HSE06 (partly with r²SCAN force constants) + T-matrix and Boltzmann transport predicts that a substitutional Fe impurity at the Al site in α-Al<sub>2</sub>O<sub>3</sub> (orientation-averaged, defect charge +1, spin moment 2 μ<sub>B</sub>, concentration 1·10²⁰ cm⁻³, neglecting scattering by free electrons and holes) (remark: the same calculation in r2SCAN missed its lab check on dopants that give free carriers; the defect's scattering is probably a little low; leaves out scattering by the defect's spin or reorientation; the change in the bonds probably reaches beyond the atoms calculated) has a reduction in lattice thermal conductivity at 300 K of 12 % and an excess thermal resistivity at 300 K of 3.5 m K/kW.
HSE06 predicts that N on O's site next to W on Hf's site in HfZrO4 (space group Pc) (an ordered alloy, in its lowest form at each charge) (remark: not checked against measurements) has a relaxation volume for q = +1, E<sub>F</sub> at the VBM of -2.7 Å³, a relaxation volume ΔV<sub>rel</sub> of the +1 charge state, Fermi energy at the conduction band edge of -0.9 Å³, a formation energy shift per percent of tensile biaxial (001) strain, q = +1, at E<sub>F</sub> = E<sub>V</sub> of 36 meV/% and a strain sensitivity of the charged-state formation energy at the VBM, q = +1, uniaxial tensile stress along [100], signed per unit tensile strain of -28 meV/%.